Q: What does PBEsol give for tetragonal C3 Hf1 Nb1 Ta1 (space group #107)?
A: The formation energy from the elements is -0.78 eV atom⁻¹.

Task: estimate the RPA@r2SCAN result for tetragonal Ni2 Si2 Ti1 (space group #139).
Answer: formation energy from the elements -0.54 eV atom⁻¹

Q: What does r2SCAN+D3(BJ) give for CsRb2KF4 (space group Imm2)?
A: The formation energy from the elements is -2.83 eV atom⁻¹.

Task: estimate the r2SCAN+SOC result for MgV4GaC2 (space group P-6m2).
Answer: formation energy from the elements -0.48 eV atom⁻¹